First-principles data

Formula & Case & Functional & Remark & Result \\
\hline
an isolated pair of neutral Au and Bi atoms & lowest electronic state found, classical scattering by the repulsive part of the potential, by centre-of-mass energy & scalar-relativistic CCSD(T) & not checked against measurements & cross section for momentum transfer at an energy of 100 eV 6.25 Å²; cross section for momentum transfer at an energy of 300 eV 4.21 Å² \\
neutral Co atom interacting with a neutral Hg atom in vacuum & lowest-energy electronic solution found, classical scattering integral over the repulsive part of the pair potential, energy as ECM & scalar-relativistic LDA & not checked against measurements & cross section for momentum transfer at an energy of 100 eV 4.54 Å²; cross section for momentum transfer at an energy of 300 eV 2.88 Å²; cross section for momentum transfer at an energy of 1000 eV 1.63 Å²; cross section for momentum transfer at an energy of 3000 eV 0.911 Å² \\
neutral Al atom interacting with a neutral Sc atom in vacuum & lowest-energy electronic solution found, classical scattering integral over the repulsive part of the pair potential, energy as ECM & scalar-relativistic MP2 & not checked against measurements & cross section for momentum transfer at an energy of 100 eV 3.26 Å²; cross section for momentum transfer at an energy of 300 eV 1.75 Å²; cross section for momentum transfer at an energy of 1000 eV 0.759 Å²; cross section for momentum transfer at an energy of 3000 eV 0.333 Å² \\
neutral P atom interacting with a neutral Ar atom in vacuum & lowest-energy electronic solution found, classical scattering integral over the repulsive part of the pair potential, energy as ECM & scalar-relativistic LDA & not checked against measurements & cross section for momentum transfer at an energy of 100 eV 3.33 Å²; cross section for momentum transfer at an energy of 300 eV 1.84 Å²; cross section for momentum transfer at an energy of 1000 eV 0.791 Å²; cross section for momentum transfer at an energy of 3000 eV 0.338 Å² \\
an isolated pair of neutral Be and Ta atoms & lowest electronic state found, classical scattering by the repulsive part of the potential, by centre-of-mass energy & scalar-relativistic ωB97M-V & not checked against measurements & cross section for momentum transfer at an energy of 100 eV 2.35 Å²; cross section for momentum transfer at an energy of 300 eV 1.32 Å²; cross section for momentum transfer at an energy of 1000 eV 0.616 Å²; cross section for momentum transfer at an energy of 3000 eV 0.271 Å² \\
neutral Se atom interacting with a neutral Rh atom in vacuum & lowest-energy electronic solution found, classical scattering integral over the repulsive part of the pair potential, energy as ECM & scalar-relativistic MP2 & not checked against measurements; far from CCSD(T), as second order isn't enough & cross section for momentum transfer at an energy of 100 eV 4.38 Å²; cross section for momentum transfer at an energy of 300 eV 2.89 Å²; cross section for momentum transfer at an energy of 1000 eV 1.59 Å²; cross section for momentum transfer at an energy of 3000 eV 0.837 Å² \\
an isolated pair of neutral Ge and Tc atoms & lowest electronic state found, classical scattering by the repulsive part of the potential, by centre-of-mass energy & scalar-relativistic ωB97M-V & not checked against measurements & cross section for momentum transfer at an energy of 100 eV 4.34 Å²; cross section for momentum transfer at an energy of 300 eV 2.72 Å²; cross section for momentum transfer at an energy of 1000 eV 1.47 Å²; cross section for momentum transfer at an energy of 3000 eV 0.797 Å² \\
neutral P atom interacting with a neutral Mo atom in vacuum & lowest-energy electronic solution found, classical scattering integral over the repulsive part of the pair potential, energy as ECM & scalar-relativistic ωB97M-V & not checked against measurements & cross section for momentum transfer at an energy of 100 eV 3.79 Å²; cross section for momentum transfer at an energy of 300 eV 2.31 Å²; cross section for momentum transfer at an energy of 1000 eV 1.14 Å²; cross section for momentum transfer at an energy of 3000 eV 0.548 Å² \\
neutral S atom interacting with a neutral V atom in vacuum & lowest-energy electronic solution found, classical scattering integral over the repulsive part of the pair potential, energy as ECM & scalar-relativistic MP2 & not checked against measurements; less sure, as one determinant describes the pair poorly & cross section for momentum transfer at an energy of 100 eV 3.09 Å²; cross section for momentum transfer at an energy of 300 eV 1.87 Å²; cross section for momentum transfer at an energy of 1000 eV 0.891 Å²; cross section for momentum transfer at an energy of 3000 eV 0.398 Å² \\
neutral N atom interacting with a neutral Rb atom in vacuum & lowest-energy electronic solution found, classical scattering integral over the repulsive part of the pair potential, energy as ECM & scalar-relativistic LDA & not checked against measurements & cross section for momentum transfer at an energy of 100 eV 2.55 Å²; cross section for momentum transfer at an energy of 300 eV 1.51 Å²; cross section for momentum transfer at an energy of 1000 eV 0.699 Å²; cross section for momentum transfer at an energy of 3000 eV 0.306 Å² \\
an isolated pair of neutral Rb and Cs atoms & lowest electronic state found, classical scattering by the repulsive part of the potential, by centre-of-mass energy & scalar-relativistic MP2 & not checked against measurements & cross section for momentum transfer at an energy of 100 eV 6.29 Å²; cross section for momentum transfer at an energy of 300 eV 3.67 Å²; cross section for momentum transfer at an energy of 1000 eV 1.91 Å²; cross section for momentum transfer at an energy of 3000 eV 0.999 Å² \\
neutral Ti atom interacting with a neutral Kr atom in vacuum & lowest-energy electronic solution found, classical scattering integral over the repulsive part of the pair potential, energy as ECM & scalar-relativistic LDA & not checked against measurements & cross section for momentum transfer at an energy of 100 eV 4.14 Å²; cross section for momentum transfer at an energy of 300 eV 2.47 Å²; cross section for momentum transfer at an energy of 1000 eV 1.24 Å²; cross section for momentum transfer at an energy of 3000 eV 0.604 Å² \\
neutral In atom interacting with a neutral Au atom in vacuum & lowest-energy electronic solution found, classical scattering integral over the repulsive part of the pair potential, energy as ECM & scalar-relativistic MP2 & not checked against measurements & cross section for momentum transfer at an energy of 100 eV 5.76 Å²; cross section for momentum transfer at an energy of 300 eV 3.79 Å² \\
neutral Kr atom interacting with a neutral Sb atom in vacuum & lowest-energy electronic solution found, classical scattering integral over the repulsive part of the pair potential, energy as ECM & scalar-relativistic PBE0 & not checked against measurements & cross section for momentum transfer at an energy of 100 eV 5.36 Å²; cross section for momentum transfer at an energy of 300 eV 3.28 Å²; cross section for momentum transfer at an energy of 1000 eV 1.81 Å²; cross section for momentum transfer at an energy of 3000 eV 0.942 Å² \\
neutral S atom interacting with a neutral K atom in vacuum & lowest-energy electronic solution found, classical scattering integral over the repulsive part of the pair potential, energy as ECM & scalar-relativistic Hartree-Fock & not checked against measurements & cross section for momentum transfer at an energy of 100 eV 3.49 Å²; cross section for momentum transfer at an energy of 300 eV 1.99 Å²; cross section for momentum transfer at an energy of 1000 eV 0.855 Å²; cross section for momentum transfer at an energy of 3000 eV 0.368 Å² \\
neutral Cl atom interacting with a neutral Tl atom in vacuum & lowest-energy electronic solution found, classical scattering integral over the repulsive part of the pair potential, energy as ECM & scalar-relativistic MP2 & not checked against measurements & cross section for momentum transfer at an energy of 100 eV 4.50 Å²; cross section for momentum transfer at an energy of 300 eV 2.77 Å²; cross section for momentum transfer at an energy of 1000 eV 1.51 Å² \\